{"formula": "Ba2AuSe", "sg": "Cmcm", "case": "(001) surface, 11.8 Å film", "xc": "vdW-DF3-opt2", "D(E) averaged from about 0.2 eV below to about 0.2 eV above EF [states/eV per atom]": 0.676}
{"formula": "CrPdP", "sg": "#189", "xc": "HISS", "D(E) averaged from about 0.2 eV below to about 0.2 eV above EF [states/eV per atom]": 0.133, "spin polarisation in the vicinity of the Fermi level [%]": -11.52, "maximum local spin moment [Bohr magnetons]": 3.615}
{"formula": "BaSrMgPd", "sg": "#160", "xc": "HSE06 hybrid DFT", "D(E) averaged from about 0.2 eV below to about 0.2 eV above EF [states/eV per atom]": 0.595}
{"formula": "Sc3Ag2Ga4", "sg": "C2/m", "case": "(110) surface, 11.8 Å film", "xc": "DFT (PBEsol)", "D(E) averaged from about 0.2 eV below to about 0.2 eV above EF [states/eV per atom]": 0.593}
{"formula": "Y4SiGeS2", "sg": "#119", "case": "(100) surface, thickness t = 14.1 Å", "xc": "optB88-vdW", "D(E) averaged from about 0.2 eV below to about 0.2 eV above EF [states/eV per atom]": 0.214}
{"formula": "ScZrN2", "sg": "#123", "case": "(110) surface, thickness t = 11.3 Å", "xc": "r2SCAN+SOC", "D(E) averaged from about 0.2 eV below to about 0.2 eV above EF [states/eV per atom]": 0.276}
{"formula": "Fe2Co2Ge", "sg": "#166", "case": "(0001) surface, thickness t = 8.2 Å", "xc": "WC", "D(E) averaged from about 0.2 eV below to about 0.2 eV above EF [states/eV per atom]": 0.506, "spin polarisation in the vicinity of the Fermi level [%]": -19.41, "maximum local spin moment [Bohr magnetons]": 2.807}
{"formula": "CaMgIn", "sg": "#189", "case": "(10-10) surface, thickness t = 20.7 Å", "xc": "r2SCAN meta-GGA", "remark": "doubtful", "D(E) averaged from about 0.2 eV below to about 0.2 eV above EF [states/eV per atom]": 0.557}
{"formula": "WIr2Ga", "sg": "#123", "case": "(110) surface, thickness t = 8.0 Å", "xc": "DFT-LDA", "D(E) averaged from about 0.2 eV below to about 0.2 eV above EF [states/eV per atom]": 0.702}
{"formula": "TaCu", "sg": "#129", "case": "(001) surface, thickness t = 15.1 Å", "xc": "DFT (PBEsol)", "D(E) averaged from about 0.2 eV below to about 0.2 eV above EF [states/eV per atom]": 1.015}
{"formula": "ZrSnS2Se2", "sg": "#8", "case": "2D sheet, 2-layer stack", "xc": "rev-vdW-DF2", "D(E) averaged from about 0.2 eV below to about 0.2 eV above EF [states/eV per atom]": 0.183}
{"formula": "FeCo3Ga2", "sg": "P4/mmm", "case": "(110) surface, 4.0 Å film", "xc": "PBEsol+SOC", "D(E) averaged from about 0.2 eV below to about 0.2 eV above EF [states/eV per atom]": 1.269, "maximum local spin moment [Bohr magnetons]": 2.681, "maximum absolute local orbital moment [Bohr magnetons]": 0.115}